Computed values

an isolated pair of neutral P and Sn atoms, lowest electronic state found, spin-unrestricted by scalar-relativistic r2SCAN → net number of unpaired spins (0.25 Å apart) 1, net number of unpaired spins (0.3 Å apart) 1, net number of unpaired spins (0.35 Å apart) 1, net number of unpaired spins (0.4 Å apart) 3, net number of unpaired spins (0.45 Å apart) 1, net number of unpaired spins (0.5 Å apart) 1
InGaZnO₄ (amorphous, quench rate = 270 K/ps), O atom (bonded to 1 In and 2 Ga; 3.10 Å from the defect) at an O vacancy (charge 0; the missing O was bonded to 2 Ga and 1 Zn; nearest metals Zn at 1.6 Å, Ga at 1.8 Å, Ga at 1.8 Å, Zn at 3.2 Å and In at 3.4 Å) by r2SCAN meta-GGA (remark: not checked against measurements; a learned potential made the glass; with the core hole its sign may differ) → initial-state O 1s binding-energy shift (relative to its element's mean in the defect-free film) 0.36 eV, initial-state O 1s binding-energy shift (relative to the same atom without the defect) 0.07 eV
rutile TiO₂, (110) film clamped to the lattice of WO2, space group Imma by r2SCAN+rVV10 (remark: not checked against measurements) → share of O in the valence band edge 0.93, share of Ti in the valence band edge 0.07, share of Ti in the conduction band edge 0.93, share of O in the conduction band edge 0.07
gas-phase electron-impact dissociative ionization e + HfF₄(NH₃) → HfF₄⁺ + NH₃ + 2e by B2GP-PLYP-D3(BJ)//ωB97X-D3(BJ) (remark: not checked against measurements) → thermochemical threshold energy at 0 K 15.31 eV
OH-covered monoclinic HfO₂(-111) (2.3 terminal OH nm⁻², 2.3 bridging OH nm⁻²), band of the Hf-Cl stretch of Cl bonded to Hf (one mode per cell) at the reacting site before the step (O)2HfCl2* + H2O → (O)2HfCl(OH)* + HCl (earlier: HfCl4 binds at O-H and loses Cl as HCl, then the grafted group loses Cl as HCl to another O-H), simulation cell of 1.3 nm² by rev-vdW-DF2 (remark: such values missed their lab check in r2SCAN+rVV10) → harmonic wavenumber 363 cm-1
wet-etch step in which HF in water breaks the Ge-H bond of GeF₃-H, microsolvated by 3 extra waters, 1 mol/L etchant, associative route by PBE0-D3(BJ)/SMD//B3LYP-D4 (remark: this method missed its lab check; the change with temperature is unreliable; ωB97M-V's barriers for Ge and SiGe are far above those from measured etch rates) → log10 of the Eyring rate per bond in s⁻¹ (80 °C, 1 mol/L of etchant) -1.3
Ta substituted for Si at the (011) twin boundary in TiSi₂ (C54 structure), 3.53 solute atoms per square nanometre, a-axis shortest, c-axis longest by r2SCAN meta-GGA → shortest Ta-Si distance 2.49 Å, shortest Ta-Ti distance 2.63 Å, Bader charge of the Ta solute 0.35 e, expansion normal to the boundary, relative to the clean one 0.22 Å
one substitutional germanium atom on the molybdenum sublattice 1.2 Å below the hexagonal MoSi₂(10-11) surface terminated by silicon, Ge does not stay on-site when relaxed by rev-vdW-DF2 → height of Ge above the clean surface's top atoms -0.20 Å, displacement of Ge from the lattice site 1.27 Å, distance from Ge to the nearest Si 2.59 Å, distance from Ge to the nearest Mo 2.80 Å, Bader charge of Ge 0.02 e, largest displacement of a host atom 0.42 Å
wz-AlN:Mg,Zr with 8.33% Mg and 8.33% Zr as percentages of all cation sites, zero external stress, single Al₄₀Mg₄Zr₄N₄₈ SQS cell, lowest-lying free (unconstrained) switching path found, 48-f.u. cell by HSE06 on r2SCAN+rVV10 geometries (remark: not checked against measurements) → switching barrier 78.7 meV per formula unit
Heusler ScCu2Ga (Fm-3m), r2SCAN structure by r2SCAN with spin–orbit coupling + Boltzmann transport with a constant mean free path (remark: the same calculation in r2SCAN missed its lab check) → ordinary weak-field Hall coefficient at 295 K (negative if electron-like) 2.55 ×10⁻¹⁰ m³/C
scission of the germanium–oxygen bond in Ge(OH)₃-OSi(OH)₃ (a molecular model for the oxide of SiGe) by HCl in water, explicit solvation by 3 extra waters, 1 molar etchant in preassociated form, associative channel by LC-ωPBE-D3(BJ)/SMD//B3LYP-D4 (remark: this method missed its lab check) → Gibbs energy of the product complex relative to the separated reactants (25 °C) 15.2 kJ/mol
PtBaSi₃ (I4mm, tetragonal), after r2SCAN structural relaxation by r2SCAN with spin–orbit coupling + Boltzmann transport with a constant mean free path (remark: the same calculation in r2SCAN missed its lab check) → ordinary weak-field Hall coefficient at 295 K (negative if electron-like) (field along a) 0.746 ×10⁻¹⁰ m³/C, ordinary weak-field Hall coefficient at 295 K (negative if electron-like) (field along c) 3.45 ×10⁻¹⁰ m³/C, ordinary weak-field Hall coefficient at 295 K (negative if electron-like) (averaged over directions) 1.65 ×10⁻¹⁰ m³/C
reactant complex of the gas-phase reaction Al(CH3CH(CH3)O)(CH3)2 + HOSiH2OSiH2OH → Al(OSiH2OSiH2OH)(CH3CH(CH3)O)(CH3) + CH4, singlet; path: direct proton transfer from the second OH; second reactant: a molecular model of a pair of neighbouring silanols; surface modeled: silica by ωB97X-D3(BJ) → entropy at 298 K and 1 bar relative to the separated reactants -220.2 J/(mol K), O-Si distance (additional bond between the two reactants) 1.92 Å, O-Si Mayer bond order (additional bond between the two reactants) 0.53, total Hirshfeld charge on the first reactant's atoms 0.02 e
[WO(C₃H₄O₃)(OH)₂(H₂O)] dissolved in water, distorted octahedral, singlet, ligand bound by 1 alcohol O and 1 carboxyl O; ligand, in any protonation state: L-lactate by ωB97M-V/SMD//B3LYP-D4 with no outer waters → HOMO energy -10.301 eV, LUMO energy (may be a diffuse state) -0.034 eV, continuum solvation energy -151.7 kJ/mol, dipole moment 12.69 D
a-Si:H with C_H = 10 at.% (simulation cell: H₁₂Si₁₀₈), one HF molecule by r2SCAN+rVV10 (remark: not checked against measurements; a learned potential made the glass; for the intact gas, which may also react with the glass) → solution energy at the lowest site (from the free gas, negative if bound, median over 5 cells) -0.36 eV, solution energy at the lowest site with zero-point energy (from the free gas, negative if bound, median over 5 cells) -0.33 eV
Si, interstitial C, uncharged defects, concentration 1×10^20 cm^-3 by PBEsol (partly with r2SCAN force constants) + T-matrix and Boltzmann transport (remark: the same calculation in r2SCAN missed its lab check; rough, as its electronic state depends on the k-points; rough, as it relaxed to another structure than r2SCAN's; that move may be an artifact of one k-point; rough, as its distortion may be an artifact of one k-point) → lattice thermal conductivity at 200 K 65.2 W/(m K), lattice thermal conductivity at 400 K 39.0 W/(m K), lattice thermal conductivity at 600 K 28.5 W/(m K)
Co(CO)3(NO) adsorbed on Co(0001) by detailed balance with unit sticking on r2SCAN+rVV10//rev-vdW-DF2 (remark: the same calculation in rev-vdW-DF2 missed its lab check on binding energies; a ligand is bound by another atom than usual; some starts fell apart, so it may be short-lived) → log10 of the desorption rate constant in s⁻¹ (200 °C) -10.8, log10 of the desorption rate constant in s⁻¹ (300 °C) -5.5, log10 of the desorption rate constant in s⁻¹ (400 °C) -1.8
CH₃ on Ir(111) with one fcc-hollow O per four surface Ir atoms in a (2×2) arrangement, adsorbed as the whole molecule, 0.98 per square nanometre by r2SCAN+rVV10 → net Bader charge on the adsorbate -0.08 e, work function change on adsorption -0.13 eV, magnitude of the adsorbate's Hirshfeld spin moment 0.00 μB
Cu–Mo pair (neutral atoms, isolated), head-on approach along the lowest potential curve found, at the stated c.m. energy by scalar-relativistic ωB97M-V (remark: not checked against measurements) → distance of closest approach (at 1 eV) 1.879 Å, distance of closest approach (at 3 eV) 1.753 Å, distance of closest approach (at 10 eV) 1.537 Å, distance of closest approach (at 30 eV) 1.298 Å, distance of closest approach (at 100 eV) 1.036 Å, distance of closest approach (at 300 eV) 0.812 Å
P42/nmc-phase ZrO₂ whose cation sites are 3.12% Al and whose anion sites are 1.56% F, no applied stress, one SQS realization with cell contents Zr₃₁AlO₆₃F by r2SCAN+rVV10 → volume per cation site 33.50 Å³
gas-phase dissociative electron attachment e⁻ + Ti(OMe)4 → Ti(OMe)3⁻ + OCH3 by r2SCAN-D4//ωB97X-D3(BJ) (remark: not checked against measurements) → thermochemical threshold energy at 0 K 4.09 eV
SiO₂ (amorphous, dried, strained and exposed Si, free OH: 1.4/nm²), Al atom (in AlCl2; bonded to 2 Cl, and to 2 O of the surface) of reacted AlCl3 (split into AlCl2 (on O) and Cl (on Si)), surface concentration Γ = 0.69 nm⁻² by HSE06 ΔSCF on r2SCAN+rVV10 geometries (remark: its lab check passed, but had no case like this; one small patch, and a learned potential made the glass; the surface is metastable, as it has a lower form; its calibration, in a metal, may not carry over; other products may be lower) → core-level Al 2p3/2 binding energy (from the vacuum level of the adsorbate-free surface, calibrated to one measured line) 80.81 eV
T2-phase Ta₅GeB₂, after r2SCAN structural relaxation by PBEsol + Boltzmann transport with a constant relaxation time (remark: the same calculation in r2SCAN missed its lab check on Hall coefficients for a constant mean free path) → ordinary weak-field Hall coefficient at 295 K (negative if electron-like) (field along a) 4.92 ×10⁻¹⁰ m³/C, ordinary weak-field Hall coefficient at 295 K (negative if electron-like) (field along c) 5.00 ×10⁻¹⁰ m³/C, ordinary weak-field Hall coefficient at 295 K (negative if electron-like) (averaged over directions) 4.94 ×10⁻¹⁰ m³/C
hydroxylated MgO(111), with 13.1 bridging OH per nm², band of the Mo-O stretch of O bonded to three Mg and Mo (mixed with the skeletal bend at Mg bonded to six O; one mode per cell) at the reacting site after the step O-H* + MoO2Cl2 → O-MoO2Cl* + HCl, simulation cell of 0.9 nm² by r2SCAN+rVV10 (remark: such values missed their lab check in r2SCAN+rVV10; the product may have lower forms) → harmonic wavenumber 761 cm-1, harmonic wavenumber with D in place of H 767 cm-1
Co–Br pair (neutral atoms, isolated), energetically lowest electronic state obtained by scalar-relativistic r2SCAN → highest occupied orbital energy (2 Å apart) -4.71 eV
manganese substituting for copper at the (211) twin boundary in θ-CuAl₂, one segregated atom for every 0.74 nm² of boundary by RPBE (remark: not checked against measurements) → Rice-Wang change in the work of separation per solute atom (negative if embrittling) (solute left where the cleavage finds it) 0.18 eV
AlN (P6₃mc, hexagonal), primary knock-on nitrogen atom, WZ, PKA coordinated by 4 Al, 192 atoms, 0 K, [-0.37 1 -0.63 0.32] recoil, 20° to a PKA→bonded neighbor vector, impact parameter b = 0.7 Å for Al 1.8 Å downrange, single run, E_PKA = 39.1 eV by r2SCAN molecular dynamics → kinetic energy of the struck atom (at 292.74 fs) 0.03 eV
fluorite-type NiSi₂, Ta incorporated on the Ni sublattice by r2SCAN meta-GGA (remark: not checked against measurements) → relaxation volume 15.7 Å³, slope of the formation energy with tensile biaxial strain in the (001) plane -97 meV/%, slope of the formation energy with tensile strain under uniaxial stress along [100] -29 meV/%
amorphous In-Ga-Zn oxide (In:Ga:Zn = 2:2:1), Ga atom (bonded to 4 O; 3.08 Å from the defect) at interstitial H (charge -1; as a hydroxyl; nearest metals Ga at 2.6 Å, In at 2.6 Å, Ga at 2.6 Å, In at 2.7 Å and Ga at 3.1 Å) by r2SCAN meta-GGA (remark: not checked against measurements; a learned potential made the glass; it may ionize in a larger cell; metals trap two of the electrons, and in HSE06 such forms are almost never as stable as charge +1; without the cell's charged background, about 0.2 eV higher per unit of positive charge; with the core hole its sign may differ) → initial-state Ga 1s binding-energy shift (relative to its element's mean in the defect-free film) 0.40 eV, initial-state Ga 1s binding-energy shift (relative to the same atom without the defect) 0.06 eV
adsorbate-free Mo(110), surface Mo atom (bonded to 10 Mo, and to N and Hf of the adsorbate; 0.1 Å above the adsorbate-free surface's top heavy atom) beside intact adsorbed Hf(NMe2)4, surface concentration Γ = 0.89 nm⁻² by PBEsol ΔSCF on r2SCAN+rVV10 geometries (remark: its lab check passed, but had no case like this) → core-level Mo 3d5/2 binding energy (from the Fermi level, calibrated to one measured line) 227.70 eV, core-level Mo 3d5/2 binding-energy shift (relative to the substrate's own line) -0.19 eV
3C-SiC, Cd incorporated on the Si sublattice, -2 charge state, 1 × 10²⁰ defects per cm³, excluding phonon scattering by free carriers by HSE06 (partly with r2SCAN force constants) + T-matrix and Boltzmann transport (remark: the same calculation in r2SCAN missed its lab check on dopants that give free carriers; may not be converged in the phonon mesh; from a small supercell, whose images affect the defect strongly) → lattice thermal conductivity at 300 K (with only the defect's mass change) 220 W/(m K)
cristobalite-like GeSe₂ (I-42d, tetragonal), Zr incorporated on the Ge sublattice, each chemical potential set to the energy per atom of the pure element by r2SCAN+rVV10 with HSE06 band edges (remark: not checked against measurements) → formation energy with Fermi level in mid gap -2.32 eV, most stable charge with Fermi level in mid gap 0.00 e